Computed values

1. initially bare Si(111)-(2×2) adatom–rest-atom surface after adsorption of 3.9 HCl per nm², removal of one surface atom as SiCl4(g), cell area 1.53 nm²: rev-vdW-DF2//r2SCAN+rVV10 (remark: not checked against measurements; a rebuilt layer, which a real surface needn't reach; an upper bound) minimum removal energy over the sites sampled, any ligands coming from the surface 6.57 eV